Computed values

When Al on Hf's site in cotunnite HfO2 in Pnma is calculated with DD-RSH-CAM, the trap level Et − Ev (1-/1+) is 2.18 eV and the trap depth Ec − Et (1-/1+) is 3.49 eV. We ran r2SCAN with HSE06 band edges on V_F in Na5Nd4Si4O16F in I-4, No. 82 (growth conditions giving the lowest defect formation energy) (remark: further charges may be stable) and found that its defect formation enthalpy with the Fermi energy at midgap is -1.04 eV.